{"compound": "Y4Hf2As5P", "space_group": "Cm", "method": "GGA-PBEsol", "volume per atom [Å3/atom]": 21.7}
{"compound": "Pd3CoFe2", "space_group": "P4/mmm, No. 123", "system": "(101) facet, thickness t = 10.3 Å", "method": "vdW-DF-cx", "net magnetic moment μ [μB/atom]": 1.51}